Simulation summary

Formula  Symmetry  System  Method  Remark  Result
bare amorphous InGaZnO4  -  Cl atom (bonded to B, and to Ga of the surface) of intact adsorbed BCl3, coverage 0.86 per nm²  PBEsol ΔSCF on r2SCAN+rVV10 geometries  not checked against measurements; one small patch, and a learned potential made the glass; partly dissociated, with a bond stretched by over 18%; at best metastable, as a reacted form is lower  core-level Cl 2p3/2 binding-energy shift (relative to Cl bonded to B in gaseous BCl3) -1.69 eV
[Sr(H$_{2}$O)$_{9}$]2+ cation in aqueous media  -  tricapped trigonal prismatic, singlet  B3LYP-D4/C-PCM with no outer waters  -  shortest bond length from Sr to water 2.649 Å; longest bond length from Sr to water 2.705 Å
diamond-cubic germanium  Fd-3m  nearest-neighbor Si$_{Ge}$–N$_{Ge}$ pair, net spin 1 μB at charge 0 and 0 μB at charge -1  DD-r2SCAN  such values missed their lab check  emission width at 0 K (electron capture at charge 0) 0.11 eV
bare W(110)  -  reaction Hf(NO3)4 → HfN4O12* (with its ring open) at a full inhibitor layer of (dimethylamino)trimethylsilane (bound by SiMe3(NMe2) → SiC5H14N* + ½ H2; 2.0 per nm²), 1.48 nm² cell, gas at 10 Pa  transition-state theory on r2SCAN+rVV10  not checked against measurements; an upper limit; other bonds change too; the adsorbed precursor is ionized, so this holds only at about one per cell; the inhibitors move aside, over an unknown barrier; with estimated vibrations  log10 of the net rate per site in s⁻¹, ignoring competing reactions (150 °C) 4.1; log10 of the net rate per site in s⁻¹, ignoring competing reactions (250 °C) 4.0; log10 of the net rate per site in s⁻¹, ignoring competing reactions (350 °C) 4.0
amorphous In-Ga-Zn-O (In:Ga:Zn = 3:1:2)  -  O atom (neighbours Zn at 1.99 Å (which has 4 O), In at 2.14 Å (5 O), In at 2.30 Å (5 O), In at 2.39 Å (4 O); 2.97 Å from the defect) at an O vacancy (charge 0; the missing O was bonded to 3 In and 1 Zn; nearest metals Zn at 1.5 Å, In at 2.0 Å, In at 2.4 Å, In at 2.7 Å and In at 3.4 Å), 1 eV broadening, energy scale calibrated to ZnO's measured peak  LAK with a full core hole on r2SCAN geometries  such values missed their lab check; a learned potential made the glass; includes a lasting rearrangement of the glass  onset of the O K-edge absorption (where the cross-section reaches 0.25 Mb) 530.88 eV; centroid of the O K-edge absorption (over 528 to 548 eV) 538.12 eV; peak energy of the O K-edge absorption (the only peak) 536.7 eV
the gas-phase reaction Cu(acac)(N2) → Cu(acac) + N2  -  acac: acetylacetonato  a collision-limit estimate on ωB97M-V//PBE0-D3(BJ)  not checked against measurements  log10 of an upper bound on the high-pressure rate constant in s⁻¹ (200 °C) 10.4; log10 of an upper bound on the high-pressure rate constant in s⁻¹ (300 °C) 11.5; log10 of an upper bound on the high-pressure rate constant in s⁻¹ (400 °C) 12.3
wurtzite ZnO with Li on 16.7% of the cation sites and Y on 16.7% of the cation sites  -  stress-free, one quasi-random Zn32Li8Y8O48 cell  r2SCAN+rVV10  not checked against measurements  static permittivity perpendicular to c (at fixed strain) 10.01; static permittivity along c (at fixed strain) 12.67
clean (110)-oriented RuAl surface  -  C atom (bonded to 2 H and C, and to 2 Ru of the surface) of intact adsorbed C2H4, coverage 1.00 per nm²  PBEsol ΔSCF on r2SCAN+rVV10 geometries  not checked against measurements  core-level C 1s binding-energy shift (relative to C bonded to 2 H and C in gaseous C2H4, after adding the adsorbate-free surface's work function) -1.55 eV